Computed values

Compound  Space group  System  Functional  RPA energy release (−ΔE) for the N2 uptake reaction [eV per molecule]
YCo2Si2  I4/mmm  reaction: uptake_N2  the RPA on a reaction (on r2SCAN's orbitals)  3.71